DFT results

| Formula | Symmetry | Case | Functional | Remark | Substitution energy [eV] |
|---|---|---|---|---|---|
| CaTi2O4 | Cmcm, No. 63 | Hf substituting for Ca (HfCa), 1 in 6 | DFT (LDA) | doubtful: it includes the strain energy of another functional's geometry | 1.76 |
| Sr2PdGa10 | I4/mmm | K substituting for Sr, 1 in 4 | hybrid DFT (HSE06) | - | 1.54 |
| BaNi2Ge | P63/mmc | Sn substituting for Ge, 1 in 8 | vdW-DF2 | doubtful: it includes the strain energy of another functional's geometry | 0.47 |
| Sc3SnN2 | P63/mmc | P substituting for N, 1 in 12 | DFT (PBEsol) | - | 2.35 |
| Sc4AuGa3 | P4/mmm, No. 123 | Pt substituting for Au (PtAu), 1 in 4 | PET-MAD-S 1.6 (machine-learned potential) | - | -0.86 |
| Y7Rh3 | P63mc, No. 186 | Zr substituting for Y (ZrY) (site 1 of 3), 1 in 28 | r²SCAN+SOC | - | 0.31 |
| Mg12AuIn3 | P4/mmm, No. 123 | Cd substituting for In (CdIn) (site 1 of 2), 1 in 6 | r²SCAN+SOC | - | 0.25 |
| 1T-titanium disulphide | - | La substituting for Ti (LaTi), 1 in 9 | r²SCAN+rVV10 | - | 0.67 |
| Ti6N | P-31m, No. 162 | C substituting for N (CN), 1 in 4 | DFT (PBEsol) | - | 2.51 |
| ordered Zr0.5Ti0.5Te2 | P2/m, No. 10 | Sn substituting for Te (SnTe) (next to 1 Ti and 2 Zr), 1 in 16 | r²SCAN+D3(BJ) | - | 2.21 |
| Ba3Hf2BiO9 | P-3, No. 147 | Sr substituting for Ba (SrBa) (site 2 of 2), 1 in 9 | MACE-MPA-0 (machine-learned potential) | - | 0.20 |
| Cr3Ir | Pm-3n | Zn substituting for Ir, 1 in 8 | PET-OMat-S (machine-learned potential) | - | 1.17 |